DFT results

A Ga atom (bonded to 4 O at 1.81 to 1.90 Å) in a-InGaZnO$_4$ (cooling rate 270 K/ps) (quenched sample no. 6, free of defects) was studied in HSE06 on r2SCAN geometries (remark: such values missed their lab check; a learned potential made the glass), where its nuclear quadrupole coupling constant C_Q of ⁷¹Ga equals -12.7 MHz.